When the ZnO/Mg₀.₁₈₇₅Cd₀.₀₆₂₅Zn₀.₇₅O heterojunction on a (0001) ZnO substrate is calculated with HSE06 + spin-orbit coupling (remark: this method failed a lab check: barrier for holes), the valence-band edge of ZnO above that of Mg₀.₁₈₇₅Cd₀.₀₆₂₅Zn₀.₇₅O is 0.156 eV.
When Ca₄Bi₂O(001) [I4/mmm]/SrTe(100) [Fm3̄m] is calculated with r2SCAN+rVV10, the interfacial work of separation is 0.950 J/m², the shortest nearest-neighbor distance across the interface is 3.13 Å and the interfacial dipole is 0.302 eV.
We ran r2SCAN+rVV10 on ZrAl₃(001) [I4/mmm]/CoPt(001) [P4/mmm] and found that its interfacial work of separation is 4.45 J/m², its shortest nearest-neighbor distance across the interface is 2.41 Å and its CPD is -0.944 eV.
When Pnma NdBO3(101) on Fm-3m CaO(100) is calculated with r2SCAN+rVV10, the interfacial work of separation is 0.946 J/m², the shortest nearest-neighbor distance across the interface is 2.30 Å and the interfacial dipole is 0.299 eV.
We ran r2SCAN+rVV10 on Pt₃Te₄(0001) [R3̄m]/Mg₄Ta₂O₉(0001) [P3̄c1] and found that its shortest nearest-neighbor distance across the interface is 3.02 Å and its interfacial dipole is 0.0848 eV.
We ran r2SCAN+rVV10 on Al(110) [Fm3̄m]/K₂SiF₆(110) [Fm3̄m], fit 2 (remark: this method failed a lab check: work of separation) and found that its interfacial work of separation is 0.271 J/m².
When P213 RuGe(110) on Pnma ScAlO3(100) is calculated with r2SCAN+rVV10, the interfacial work of separation is 1.13 J/m², the shortest nearest-neighbor distance across the interface is 2.00 Å and the interfacial dipole is 0.821 eV.
When Ta(111) [Im3̄m]/RbDyS₂(0001) [R3̄m] is calculated with r2SCAN+rVV10, the shortest nearest-neighbor distance across the interface is 3.73 Å and the interfacial dipole is 2.12 eV.
We ran r2SCAN+rVV10 with HSE06 band edges on MgAl₂O₄(100) [Fd3̄m] on ZnGa₂O₄(100) [Fd3̄m], fit 2 and found that its valence-band edge of MgAl₂O₄ above that of ZnGa₂O₄ is -0.197 eV and its conduction-band edge of MgAl₂O₄ above that of ZnGa₂O₄ is 2.65 eV.
When TaIr₃(100) [Pm3̄m]/Fe(100) [Im3̄m] is calculated with r2SCAN+rVV10, the interfacial work of separation is 6.29 J/m², the shortest nearest-neighbor distance across the interface is 2.57 Å and the CPD is 1.30 eV.
When monoclinic Y₂GaGe₆ in C2/m (no spin) is calculated with r2SCAN, the compression modulus is 79 GPa.
When MgO(100) [Fm3̄m]/GaAs(100) [F4̄3m], fit 2 is calculated with r2SCAN+rVV10, the interfacial work of separation is 0.716 J/m², the shortest nearest-neighbor distance across the interface is 2.01 Å and the interfacial dipole is -1.87 eV.
We ran r2SCAN+rVV10 on CdSnP₂(110) [I4̄2d]/CdTe(110) [F4̄3m] and found that its interfacial work of separation is 0.506 J/m², its shortest nearest-neighbor distance across the interface is 2.46 Å and its interfacial dipole is 0.581 eV.
When a vertical CaFI/WSTe heterostructure of monolayers is calculated with r2SCAN+rVV10 with HSE06 band edges, the conduction-band edge of CaFI above that of WSTe is 1.15 eV.
When Ta4Mo3Fe in Pmmm is calculated with r2SCAN, the compression modulus is 227 GPa.
When the Si(001)/NiGe interface is calculated with r2SCAN with HSE06 band edges, the n-SBH is 0.560 eV and the p-SBH is 0.559 eV.